In<sub>2</sub>SnTe (I-42d) / r2SCAN+rVV10 / D<sub>calc</sub>: 5.49 g/cm³ / energy relative to competing phases: 19 meV atom⁻¹ / cohesive energy per atom: 2.99 eV/atom
ZrWMoO<sub>7</sub> (P-1) / r²SCAN / D<sub>calc</sub>: 6.73 g/cm³ / energy relative to competing phases: 33 meV atom⁻¹ / cohesive energy per atom: 6.57 eV/atom / Fermi-level density of states: 0.06 per eV per atom
MgSnO (Pmmm) / r2SCAN+rVV10 / D<sub>calc</sub>: 5.75 g/cm³ / energy relative to competing phases: 59 meV atom⁻¹ / cohesive energy per atom: 4.67 eV/atom / Fermi-level density of states: 0.17 per eV per atom
AgAuBr<sub>3</sub> (C2/m) / r2SCAN+rVV10 / D<sub>calc</sub>: 6.15 g/cm³ / energy relative to competing phases: 62 meV atom⁻¹ / cohesive energy per atom: 2.52 eV/atom
TaMn<sub>7</sub>Ni<sub>8</sub>As<sub>8</sub> (F-43m) / r²SCAN / D<sub>calc</sub>: 7.56 g/cm³ / energy relative to competing phases: 4 meV atom⁻¹ / cohesive energy per atom: 4.20 eV/atom / Fermi-level density of states: 0.19 per eV per atom
SnGeSiS<sub>6</sub> (P1) / r2SCAN+rVV10 / D<sub>calc</sub>: 3.28 g/cm³ / energy relative to competing phases: 6 meV atom⁻¹ / cohesive energy per atom: 3.98 eV/atom
TiTaCr (Cmmm) / r²SCAN / D<sub>calc</sub>: 9.58 g/cm³ / energy relative to competing phases: 112 meV atom⁻¹ / cohesive energy per atom: 5.27 eV/atom / Fermi-level density of states: 0.87 per eV per atom
Ca<sub>2</sub>RhSi (P2<sub>1</sub>/c) / r²SCAN / D<sub>calc</sub>: 3.80 g/cm³ / energy relative to competing phases: 52 meV atom⁻¹ / cohesive energy per atom: 4.22 eV/atom / Fermi-level density of states: 0.47 per eV per atom
TaIr (Pmma) / r2SCAN+rVV10 / D<sub>calc</sub>: 19.72 g/cm³ / cohesive energy per atom: 8.61 eV/atom / Fermi-level density of states: 0.698 per eV per atom
Cu<sub>2</sub>Zn<sub>3</sub>S<sub>4</sub> (P-4m2) / r2SCAN+rVV10 / D<sub>calc</sub>: 4.74 g/cm³ / energy relative to competing phases: 75 meV atom⁻¹ / cohesive energy per atom: 3.49 eV/atom
Cs4SnGe8 (Pmn21) / r²SCAN / D<sub>calc</sub>: 4.16 g/cm³ / energy relative to competing phases: 5 meV atom⁻¹ / cohesive energy per atom: 3.06 eV/atom
BiGaO<sub>2</sub> (P2<sub>1</sub>) / r2SCAN+rVV10 / D<sub>calc</sub>: 8.42 g/cm³ / energy relative to competing phases: 116 meV atom⁻¹ / cohesive energy per atom: 4.34 eV/atom / Fermi-level density of states: 0.10 per eV per atom